| formula | space group | system | method | remark | substitutional energy [eV] |
|---|---|---|---|---|---|
| Zr2Rh | I4/mcm | Ni substituting for Rh, 1 in 8 | DFT (PBEsol) | - | 0.6 |
| GeSiCSn | R3m, rhombohedral | substitutional Bi impurity at the Sn site, site fraction 1/7 | DFT (PBEsol) | - | 1.5 |
| Hf2TiSnO8 | P2, monoclinic | substitutional As impurity at the O site (site 4 of 4), site fraction 1/32 | SevenNet-0 (machine-learned potential) | - | 6.4 |
| ScBi2FeO6 | R3, rhombohedral | substitutional Cd impurity at the Fe site, site fraction 1/4 | DFT (PBE) | doubtful | 1.2 |
| Hf3Sn3N8 | R-3m, rhombohedral | substitutional Sb impurity at the Sn site (6-fold site), site fraction 1/6 | PET-OMat-S (machine-learned potential) | - | 0.7 |
| ordered Ge0.3Si0.7 | Cm, monoclinic | substitutional B impurity at the Si site (site 2 of 7), site fraction 1/21 | PET-OMat-S (machine-learned potential) | - | 0.7 |
| TiSiC2 | P3m1 | P substituting for C (site 2 of 6), 1 in 24 | DFT (PBE) | doubtful: it includes the strain energy of another functional's geometry | 1.2 |
| CuZr2 | I4/mmm, tetragonal | substitutional Zn impurity at the Cu site, site fraction 1/9 | DFT-LDA | doubtful: it includes the strain energy of another functional's geometry | -0.2 |
| chalcopyrite MgSiAs2 | I-42d | P substituting for As, 1 in 16 | r2SCAN meta-GGA | - | -0.2 |
| ordered Ge0.1Si0.9 | R3m, rhombohedral | substitutional Al impurity at the Si site (site 9 of 9), site fraction 1/36 | r2SCAN meta-GGA | doubtful: it includes the strain energy of another functional's geometry | 1.0 |
| SnSSe | Cm, monoclinic | substitutional P impurity at the Se site (site 4 of 4), site fraction 1/8 | r2SCAN+D3(BJ) | doubtful: it includes the strain energy of another functional's geometry | 2.2 |
| TaFe2 | Fd-3m, cubic | substitutional Nb impurity at the Ta site, site fraction 1/8 | DFT (PBEsol) | - | 0.2 |
| SnC7 | P-43m, cubic | substitutional Al impurity at the Sn site, site fraction 1/4 | PET-OMat-S (machine-learned potential) | - | -4.0 |
| Ga2AlAs3 | P1, triclinic | substitutional Mg impurity at the Al site (site 1 of 2), site fraction 1/4 | DFT (PBEsol) | doubtful | 0.8 |
| Sb2SSeI2 | Pmn21, orthorhombic | substitutional Si impurity at the Sb site (3-fold site), site fraction 1/8 | r2SCAN+D3(BJ) | doubtful: it includes the strain energy of another functional's geometry | 0.9 |
| Hf4S2Se3Te3 | P3m1, trigonal | substitutional Ta impurity at the Hf site (site 3 of 4), site fraction 1/12 | r2SCAN+D3(BJ) | - | 2.1 |